First-principles data

| Crystal | Space group | Case | Functional | Remark | Result |
|---|---|---|---|---|---|
| corundum-type In2O3 | R-3c | (0001) surface, 4.8 Å film | r2SCAN meta-GGA | - | E_surf 1.39 J/m^2 |
| InAl4P3As2 | Imm2 | (100) surface, 8.0 Å film | DFT (PBEsol) | - | mean nearest-neighbour (NN) spacing 2.383 angstrom; film thickness measured between the outermost atomic centers 6.932 angstrom; shortest nearest-neighbor distance 2.332 angstrom |
| Al | - | (1 1 1) slab, 20.9 Å film | DFT (PBEsol) | - | DOS near EF (about ±0.2 eV) 0.370 states/eV per atom |
| β-N4Si3 | - | substitutional Al impurity at the Si site (Al_Si), 1 in 12 | r2SCAN meta-GGA | doubtful: the moment doesn't fit the electron count, so bands are partly filled on this k-mesh | total spin magnetic moment of the cell 0.852 μB; maximum atom-resolved spin moment 0.175 μB |
| L21 Co2GaMn | - | neutral Ga antisite on the Co site (Ga_Co), 32-atom cell | DFT (PBEsol) | doubtful | total spin magnetic moment of the cell 33.2 μB |
| TaMoN2 | P3 | Sn substituting for Mo (site 2 of 3), 1 in 9 | r2SCAN meta-GGA | - | DOS near EF (about ±0.4 eV) 0.448 states/eV per atom |
| monoclinic CoCu | #12 | (1 0 0) slab, 16.2 Å film | DFT (PBEsol) | - | DOS near EF (about ±0.2 eV) 0.911 states/eV per atom; spin polarisation in the vicinity of the Fermi level -60.47 %; maximum atom-resolved spin moment 1.612 μB |
| monoclinic ordered PbSe0.8Te0.2 | #12 | (1 1 0) slab, 8.2 Å film | DFT (PBE) | doubtful: it includes the strain energy of another functional's geometry | E_surf 0.32 J/m^2 |
| rutile GeO2 | #136 | neutral Ge-site vacancy (V_Ge), 48-atom cell, Ge-rich | r2SCAN+D3(BJ) | - | defect formation enthalpy ΔHf 13.00 eV |
| NTa | - | (11-20)-oriented slab, about 7 Å thick, with V for the outermost Ta | DFT (PBE) | - | net magnetic moment μ 0.34 μB/atom |
| orthorhombic GeNi | #62 | (1 0 0) slab, 10.6 Å film | DFT-LDA | - | workfunction 4.72 eV |
| t-Te | - | under +1.6% of biaxial strain in the (0001) plane | DFT-LDA | - | theoretical E_gap (HOMO-LUMO) 0.118 eV |
| CuPt-ordered InGaSb2 | R3m | (11-20) surface, 6.7 Å film | PET-OMat-S (machine-learned potential) | - | E_surf 0.38 J/m^2 |
| InGa3Se4 | - | Hg substituting for In in a sheet, 1 in 4 | HSE06 hybrid DFT | doubtful | electron affinity 5.41 eV |
| trigonal ordered AlP0.5Sb0.5 | #156 | (11-20) slab, 6.1 Å film | HSEsol | - | theoretical electronic band gap 1.08 eV |
| monoclinic NbO10TaV2 | #6 | - | PBE+U | - | effective mass of electrons 1.59 m_0 |